With PET-OMAD-S (machine-learned potential), we obtain for Mo2Ru2CN3 (space group P3m1) a frequency of the lowest Γ-point optical mode (negative values denote imaginary frequencies) of -122.0 cm^-1.